First-principles data

Q: What does r2SCAN+rVV10 give for Cl on Se's site beside Cl on Se's site in the same plane in free-standing monolayer 2H-WSe2 (remark: not checked against measurements)?
A: The pair binding energy (neutral pair from neutral constituents, positive = bound) is 0.40 eV.

Q: What does rev-vdW-DF2 give for Sn substituting for Mo adjacent to V_S in free-standing monolayer 2H-MoS₂ (remark: not checked against measurements)?
A: The pair binding energy (neutral pair from neutral constituents, positive = bound) is 1.29 eV.